DFT results

With r2SCAN+U+rVV10, we obtain for Br8 Co1 Fe2 Tl1 (P1) a sizes of spin moments (with spin-orbit coupling, Co) of 2.61 μB and a net spin moment (with spin-orbit coupling) of 5.99 μB per formula unit.
Calculations on Al2 Bi1 Ca8 (Immm) with r2SCAN meta-GGA yield a magnetisation of 0.054 T and a spin polarisation at Fermi level of 1 %.